We ran r2SCAN+rVV10 on the reaction O-ZrCl3* + H2O → O-ZrCl2(OH)* + HCl (co-reactant's ligand exchange; following O-H* + ZrCl4 → O-ZrCl3* + HCl; the grafted Zr is bonded to one O and one OH of the surface) on a-HfO2 at a surface coverage of 6.7 OH/nm² (A_cell = 1.19 nm²) (remark: one patch of a glass that a learned potential made) and found that its ΔZPVE from isolated reactants to isolated products is -0.10 eV.
When the etch step (*Ge)GeF3 + F(g) → *Ge• + GeF4(g) (F• breaking the last Ge-Ge back bond; once the site has reacted with 2 F2) on Ge(110) terminated with one F per outermost Ge atom (1.36 nm² slab cell) is calculated with r2SCAN+rVV10 (remark: other bonds change too), the reaction ZPE change, ΔZPE_rxn (separated products minus separated reactants) is 0.03 eV.
When the ligand transfer O* + NbCl5 → O-NbCl4* + Cl*, which hands Cl to a top Ga atom (originally bonded to 3 O) on clean β-Ga2O3(010) (1.37 nm² slab cell) is calculated with r2SCAN+rVV10 (remark: includes a rearrangement of the surface; the surface is metastable, as it has a lower form), the zero-point vibrational energy correction to the reaction energy, separated reactants to product is 0.04 eV.
We ran r2SCAN+rVV10 on the etch step *TiCl3 + *Cl → TiCl4(g) (the Ti is an adatom, and takes Cl from the terrace) on Ti(0001) at a terrace loading of 0.8 Cl/nm² (1.19 nm² slab cell) (remark: r2SCAN+rVV10's magnetism here may be an artefact) and found that its ΔZPE of reaction with the products at infinite separation is -0.02 eV.
When the reaction Hf-O + HBr → Hf-Br + H-O of one molecule with one Hf-O bond in HfAl2O5 glass (one scissile bond (2.11 Å, chosen for a low TS), attacked Hf center bound to 7 O, leaving-group O to 3 Hf and 1 Al at 93°, 105° and 150° to the scissile bond) is calculated with r2SCAN+rVV10 (remark: a learned potential made the glass; other bonds change too; the molecule falls apart with no barrier; the attacked bond doesn't fully break), the ΔE_ZPE for the reaction (starting from the free gas and the empty glass) is 0.18 eV.
We ran r2SCAN+rVV10 on the reaction O-H* + SiH2(NEt2)2 → O-SiH2(NEt2)* + HNEt2 (first ligand exchange) on hydroxylated In2O3 (bixbyite) (111), 3.4 bridging OH/nm^2 (in-plane supercell area 1.78 nm²) and found that its difference in zero-point energy between the separated products and the separated reactants (products minus reactants) is 0.04 eV.
We ran r2SCAN+rVV10 on the etch step (*N)2(*NH)SiBr + HCl(g) → (*N)2SiBrCl···*NH2 (HCl adding across the Si-N back bond (to *NH)) on β-Si3N4(0001) with 6.0 NH2 and 6.0 NH per nm² (1.50 nm² cell) (remark: other bonds change too) and found that its change in zero-point energy from the separated reactants to the product is 0.16 eV.
We ran r2SCAN+rVV10 on the reaction BH3(g) → BH2* + H* (dissociative adsorption) at two top atoms that face each other across a trough (bare Si and bare Si) on H-covered Si(110) surface, apart from the reacting sites (in-plane supercell area 1.25 nm²) and found that its zero-point vibrational energy (ZPVE) correction to the reaction energy of the product relative to the separated reactants is 0.05 eV.